Calculated properties

Task: estimate the HISS result for the (010) face of calcium aluminum silicide Ca2AlSi (Amm2, orthorhombic) (film 15.5 angstroms in thickness).
Answer: work function 3.41 eV

Task: estimate the DFT (LDA) result for the (10-10) surface of Zr3Pt2PdZn3 (P-62m) (6.2 Å film).
Answer: work function 3.66 eV

Task: estimate the DFT (PBEsol) result for L12 Pt3Sn(111) (film 4.6 angstroms in thickness).
Answer: work function 5.14 eV

Q: What does DFT (r2SCAN) give for intermetallic RuNi4Al5(100) (C2/m, monoclinic) (film 11.8 angstroms in thickness)?
A: The work function is 4.34 eV.

Task: estimate the vdW-DF-cx result for intermetallic Ba3Sr3Ca(0001) (P63/m, hexagonal) (film 6.9 angstroms in thickness) (remark: doubtful).
Answer: work function 0.83 eV

Task: estimate the DFT (LDA) result for the (101) face of barium aluminum silicide BaAl2Si2 (I4/mmm, tetragonal) (film 12.0 angstroms in thickness).
Answer: work function 4.14 eV

Q: What does hybrid DFT (HSE06) give for a slab cut parallel to the (100) plane of iridium nickel boride IrNi3B2 (film thickness ~11 Å, {111}-oriented with respect to the parent cubic axes, Pd in place of the outermost Ir)?
A: The work function is 4.74 eV.

Q: What does DFT (r2SCAN) give for the (110) surface of Pt2PdB (Cmcm) (9.7 Å film)?
A: The work function is 5.34 eV.

Task: estimate the DFT (r2SCAN) result for the (110) face of barium copper silicide Ba3Cu2Si4 (C2/m, monoclinic) (film 7.7 angstroms in thickness).
Answer: work function 2.93 eV

Q: What does DFT (r2SCAN) give for the (11-20) face of yttrium selenide Y3Se2 (R-3m, rhombohedral) (film 7.8 angstroms in thickness)?
A: The work function is 2.87 eV.

Q: What does DFT (r2SCAN) give for a sheet of Hf2Ti2Se5Te3 (Pm) (1 layer)?
A: The work function is 5.08 eV.

Q: What does DFT (r2SCAN) give for the (111) face of calcium magnesium oxide Ca6Mg2O (Fm-3m, cubic) (film 11.7 angstroms in thickness)?
A: The work function is 3.41 eV.

Q: What does DFT (PBEsol) give for the (10-10) surface of IrRh2CoAl4 (R-3m) (6.0 Å film)?
A: The work function is 4.60 eV.

Task: estimate the hybrid DFT (HSE06) result for the (010) face of molybdenum nickel boride MoNiB2 (P21/m, monoclinic) (film 6.0 angstroms in thickness).
Answer: work function 5.05 eV

Task: estimate the rMS-RPBEl result for the (11-20) surface of ScHfN (P3m1) (8.0 Å film).
Answer: work function 3.05 eV

Q: What does DFT (r2SCAN) give for the (001) face of tantalum niobium carbide Ta4NbC4 (I4/m, tetragonal) (film 6.7 angstroms in thickness)?
A: The work function is 3.51 eV.

Q: What does mBEEF give for intermetallic AgAuSn(110) (F-43m, cubic) (film 13.6 angstroms in thickness)?
A: The work function is 4.60 eV.

Task: estimate the BEEF-vdW result for ordered Sr0.5Ca2.5Zn2(110) (P4/mmm, tetragonal) (film 10.4 angstroms in thickness).
Answer: work function 3.09 eV

Q: What does DFT (r2SCAN) give for PdNiGeSi(100) (Pmn21, orthorhombic) (film 10.0 angstroms in thickness)?
A: The work function is 4.68 eV.

Task: estimate the DFT (r2SCAN) result for the (100) surface of Ag7Cu2 (C2/m) (4.3 Å film).
Answer: work function 4.39 eV

Task: estimate the r2SCAN+rVV10 result for intermetallic Mg3Pd4Al2(10-10) (P-3m1, trigonal) (film 11.3 angstroms in thickness).
Answer: work function 3.94 eV

Q: What does hybrid DFT (HSE06) give for the (10-11) face of calcium selenide Ca4Se3 (R-3m, rhombohedral) (film 10.6 angstroms in thickness) (remark: doubtful: the cells may differ in a second way, such as a distortion that only some of them made, so their differences needn't come from the stated change)?
A: The work function is 3.83 eV.

Q: What does hybrid DFT (HSE06) give for the (111) face of dinickel silicide (Ni2Si) (Fm-3m, cubic) (film 15.2 angstroms in thickness)?
A: The work function is 4.55 eV.
Experiment gives Ni2Si (Pnma) a work function of 4.79 eV (polycrystal).

Q: What does hybrid DFT (HSE06) give for intermetallic Ti2WRu(110) (P4/mmm, tetragonal) (film 8.7 angstroms in thickness)?
A: The work function is 4.67 eV.